{"formula": "Y3Pt7Au2", "sg": "R-3m", "xc": "DFT-r2SCAN", "wavelength of the dip in reflectivity [nm]": 660, "minimum reflectance of the dip [%]": 59}
{"formula": "Ni2TiGe", "sg": "P6_3/mmc", "xc": "DFT-r2SCAN", "wavelength of the dip in reflectivity [nm]": 720, "minimum reflectance of the dip [%]": 45}
{"formula": "ordered La2BiAs0.5P0.5", "sg": "P2/m", "xc": "r²SCAN+rVV10", "wavelength of the dip in reflectivity [nm]": 610, "minimum reflectance of the dip [%]": 31}
{"formula": "Rh2CuAl4", "sg": "P4/mmm", "xc": "DFT-r2SCAN", "wavelength of the dip in reflectivity [nm]": 450, "minimum reflectance of the dip [%]": 32}
{"formula": "Zr2Ir2Ga", "sg": "Immm", "xc": "DFT-r2SCAN", "wavelength of the dip in reflectivity [nm]": 540, "minimum reflectance of the dip [%]": 39}
{"formula": "ScTiNi4Ga2", "sg": "P-6m2", "xc": "DFT-r2SCAN", "wavelength of the dip in reflectivity [nm]": 690, "minimum reflectance of the dip [%]": 50}
{"formula": "Y3PtZn3Si2", "sg": "P-62m", "xc": "DFT-r2SCAN", "wavelength of the dip in reflectivity [nm]": 480, "minimum reflectance of the dip [%]": 44}
{"formula": "ordered Ba0.5Sr0.5Au2", "sg": "P6/mmm", "xc": "DFT-r2SCAN", "wavelength of the dip in reflectivity [nm]": 420, "minimum reflectance of the dip [%]": 29}
{"formula": "HfRhIrAl", "sg": "I-4m2", "xc": "DFT-r2SCAN", "wavelength of the dip in reflectivity [nm]": 410, "minimum reflectance of the dip [%]": 39}
{"formula": "La4Pd2O", "sg": "I4/mmm", "xc": "DFT-r2SCAN", "wavelength of the dip in reflectivity [nm]": 410, "minimum reflectance of the dip [%]": 32}
{"formula": "Cu5ZnGa2", "sg": "P4/mmm", "xc": "DFT-r2SCAN", "wavelength of the dip in reflectivity [nm]": 620, "minimum reflectance of the dip [%]": 36}
{"formula": "EuCd(OH)2Cl2", "sg": "P3m1", "xc": "DFT-r2SCAN", "wavelength of the dip in reflectivity [nm]": 480, "minimum reflectance of the dip [%]": 6}
{"formula": "BaGaBi3", "sg": "Pmn2_1", "xc": "r²SCAN+rVV10", "wavelength of the dip in reflectivity [nm]": 600, "minimum reflectance of the dip [%]": 49}
{"formula": "Ti8FeCo2", "sg": "C2/m", "xc": "DFT-r2SCAN", "wavelength of the dip in reflectivity [nm]": 650, "minimum reflectance of the dip [%]": 55}
{"formula": "SrScAu2", "sg": "P4/mmm", "xc": "DFT-r2SCAN", "wavelength of the dip in reflectivity [nm]": 520, "minimum reflectance of the dip [%]": 35}
{"formula": "Ba2PdZn6Ga", "sg": "R-3m", "xc": "DFT-r2SCAN", "wavelength of the dip in reflectivity [nm]": 580, "minimum reflectance of the dip [%]": 54}
{"formula": "CaSc2Pd4Ge4", "sg": "Immm", "xc": "DFT-r2SCAN", "wavelength of the dip in reflectivity [nm]": 660, "minimum reflectance of the dip [%]": 45}
{"formula": "Sc3IrB7", "sg": "Cmcm", "xc": "DFT-r2SCAN", "wavelength of the dip in reflectivity [nm]": 700, "minimum reflectance of the dip [%]": 40}
{"formula": "Mg2AlSi2", "sg": "P-1", "xc": "DFT-r2SCAN", "wavelength of the dip in reflectivity [nm]": 670, "minimum reflectance of the dip [%]": 52}
{"formula": "Mg3Pd2Cu", "sg": "P4/mmm", "xc": "DFT-r2SCAN", "wavelength of the dip in reflectivity [nm]": 480, "minimum reflectance of the dip [%]": 59}
{"formula": "ZnSnSb2", "sg": "P-4m2", "xc": "r²SCAN+rVV10", "wavelength of the dip in reflectivity [nm]": 610, "minimum reflectance of the dip [%]": 39}
{"formula": "Pd6AuIn5", "sg": "Immm", "xc": "DFT-r2SCAN", "wavelength of the dip in reflectivity [nm]": 510, "minimum reflectance of the dip [%]": 35}
{"formula": "Ni3PtAl4", "sg": "R3", "xc": "DFT-r2SCAN", "wavelength of the dip in reflectivity [nm]": 610, "minimum reflectance of the dip [%]": 44}
{"formula": "SrMg2Au2In", "sg": "P-3m1", "xc": "DFT-r2SCAN", "wavelength of the dip in reflectivity [nm]": 660, "minimum reflectance of the dip [%]": 59}
{"formula": "Y3Ir2AuZn3", "sg": "P-62m", "xc": "DFT-r2SCAN", "wavelength of the dip in reflectivity [nm]": 510, "minimum reflectance of the dip [%]": 49}
{"formula": "MgPtCuAl", "sg": "F-43m", "xc": "DFT-r2SCAN", "wavelength of the dip in reflectivity [nm]": 520, "minimum reflectance of the dip [%]": 36}
{"formula": "LaRh2B2", "sg": "Fddd", "xc": "DFT-r2SCAN", "wavelength of the dip in reflectivity [nm]": 700, "minimum reflectance of the dip [%]": 39}
{"formula": "Ca2InGe2", "sg": "P4/mbm", "xc": "DFT-r2SCAN", "wavelength of the dip in reflectivity [nm]": 580, "minimum reflectance of the dip [%]": 46}
{"formula": "Nd2Rh2In", "sg": "P4/mbm", "xc": "DFT-r2SCAN", "wavelength of the dip in reflectivity [nm]": 440, "minimum reflectance of the dip [%]": 52}
{"formula": "La2Au4Al3Sn", "sg": "P-4m2", "xc": "DFT-r2SCAN", "wavelength of the dip in reflectivity [nm]": 400, "minimum reflectance of the dip [%]": 41}
{"formula": "Ga3Se4", "sg": "P-43m", "xc": "r²SCAN+rVV10", "wavelength of the dip in reflectivity [nm]": 700, "minimum reflectance of the dip [%]": 4}
{"formula": "SrSc4O6", "sg": "Cmcm", "xc": "DFT-r2SCAN", "wavelength of the dip in reflectivity [nm]": 460, "minimum reflectance of the dip [%]": 3}